Ti4NiZn (space group No. 123) by hybrid DFT (HSE06) => D(E) averaged from about 0.2 eV below to about 0.2 eV above EF 0.486 states/eV per atom